First-principles data

In2PSb (R3m) by DFT-PBE => volume 31.3 Å³ per atom
WHf2SiO8 (Pm) by vdW-DF-C09 => volume 11.0 Å³ per atom